First-principles data

Within DD-PBE0, O interstitial in amorphous Ga2O3 (at a site where it rests at charge 0 as a peroxide ion, with O bonded to Ga at 1.95 Å, Ga at 2.10 Å, and O bonded to Ga at 1.93 Å, Ga at 2.01 Å) (remark: a learned potential made the glass; not checked against measurements, and a related check on crystals missed; a single hole may be bound too weakly; one site in one model) is found to have a transition level below conduction band (0/-1) of 2.11 eV, a transition level below conduction band (-1/-2) of 2.17 eV, a transition level above valence band (0/-1) of 2.82 eV and a transition level above valence band (-1/-2) of 2.75 eV.
Within PBE0-D3(BJ) on r²SCAN+rVV10 geometries, one NO molecule in hydrogenated amorphous silicon-carbon alloy (a-SiC:H) with 42 at.% H (model composition Si40C44H60) (at one cell's bottleneck, centred 1.61 Å from the nearest atom of the undisturbed glass, closest contact N to H 1.92 Å) (remark: not checked against measurements; the glass is a bond-switching model; the search can miss sites where the gas takes an electron or reacts; for the intact gas, which may also react with the glass) is found to have a barrier to permeation (highest point of the easiest path through the glass, relative to the free gas) of 0.82 eV and a barrier to diffusion (highest point of the easiest path through the glass, relative to the lowest site) of 0.92 eV.
Within LAK on r²SCAN geometries, heavily Al-doped 4H-SiC (P6_3mc) with 6.25% substitution on the Si sublattice (3.0×10²¹ cm⁻³) (periodic array of neutral dopants, site beside 4 C (hexagonal), at the undoped r2SCAN lattice, site symmetry 3m, no spin-orbit coupling) (remark: not checked against measurements; another form is close in energy, and other methods may prefer it) is found to have a spectral weight kept by the unfolded band (at the Fermi surface) of 66 %, a share of the band on Al (at the Fermi surface) of 7.6 % and a share of the band on the replaced atom before doping (at the Fermi surface) of 1.8 %.
adsorbed CH3CCHCCH3 on Al-terminated θ-CuAl2(001) was studied in rev-vdW-DF2 (remark: this method missed its lab check), where its formation energy (against CH4(g) and H2(g)) equals 4.26 eV.